DFT results

* HF adsorbed on bare TaC(100), coverage 0.78 per nm², reacted: split into F (on Ta) and H (on Ta), 1 F-H bond opened: r²SCAN+rVV10 (remark: this method missed its lab check; other products may be lower) reactive adsorption energy from the gas (negative if exothermic) -1.87 eV
* gas-phase reaction Ni(CO)3(PH3) → Ni(CO)3 + PH3: ωB97M-V//PBE0-D3(BJ) (remark: this method missed its lab check) bond dissociation enthalpy at 298 K 83.6 kJ/mol, Gibbs energy of reaction at 298 K and 1 bar 41 kJ/mol, Gibbs energy of reaction at 500 K and 1 bar 10 kJ/mol, Gibbs energy of reaction at 700 K and 1 bar -20 kJ/mol